Computed values

- Cs3NpF7 (Cm, #8): r²SCAN+U number of 2p electrons per fluorine atom in filled states 5.6, normalized first moment of the occupied F 2p projected density of states about the VBM -3.18 eV
- ScPaGe2O8 (I-4m2, #119): r²SCAN shortest Ge–O bond length 1.74 Å, shortest Sc–O bond length 2.16 Å, shortest Pa–O bond length 2.19 Å
- Ca2MgIr3 (P63/mmc, #194), 193Ir Mössbauer spectrum: r²SCAN iridium isomer shift referenced to metallic iridium 1.17 mm/s
- Hf5Co2 (C2/c, #15): r²SCAN density of states at the Fermi energy including spin-orbit interaction 0.73 per eV per atom, SOC-corrected cohesive energy 5.79 eV atom⁻¹
- Ag2AuBi (Cmcm, #63): r²SCAN avg. Bader charge (Ag) 0.07 e, avg. Bader charge (Au) -0.45 e, avg. Bader charge (Bi) 0.30 e
- Ir8Cu (I4/mmm, #139): r²SCAN shear modulus 181 GPa, Young's modulus of elasticity 462 GPa, Poisson's coefficient ν 0.28, ρ_calc 21.1 g/cc, bulk modulus 342 GPa, elastic anisotropy (universal index) 0.12
- SrAuGa (Imm2, #44): r²SCAN wavelength of the dip in reflectivity 610 nm, reflectance at the dip 52 %
- CaUV2O9 (Pmn21, #31): r²SCAN electric field gradient V_zz at Ca -1.90 ×10²¹ V/m², EFG asymmetry parameter η at the Ca site 1, Ca quadrupolar coupling constant C_Q (absolute value) 1.87 MHz, maximum calcium nuclear quadrupole resonance (NQR) frequency 0.358 MHz, electric field gradient V_zz at U 82.9 ×10²¹ V/m², EFG asymmetry parameter η at the U site 0.30
- AlGeI (Cmcm, #63): r²SCAN+rVV10 in-plane electron mass 0.22 m0, m*_DOS (electrons) 0.72 m0, effective conduction band density of states (300 K) 1.5e+19 cm^-3, energy distance from the lowest conduction band to the next 0.42 eV, effective hole mass 0.34 m0, in-plane effective mass of holes 0.24 m0
- CaAl2TeO6 (C2/c, #15): r²SCAN shifted to the HSE06 gap optical absorption edge at 1 μm⁻¹ (direct transitions only) 4.54 eV, theoretical optical absorption onset relative to E_g 0.04 eV, optical absorption edge at 10 μm⁻¹ (direct transitions only) 4.62 eV, direct absorption coefficient at 589 nm 0.00 per μm, ideal solar cell efficiency for a 0.5 μm thick absorber with direct absorption only 0.0 %
- Ca3ScRhO6 (R-3c, #167): r²SCAN energy spacing of the two uppermost valence bands 0.08 eV
- Sr2NiHfS5 (Cmc21, #36): r²SCAN Néel temperature T_N 66 K, T_ord (mean field) 221 K, paramagnetic Curie temperature θ_p -173 K, magnon band width 69 meV, maximum magnon propagation speed 38 km s⁻¹, lowest spin-wave speed c_min 2.2 km s⁻¹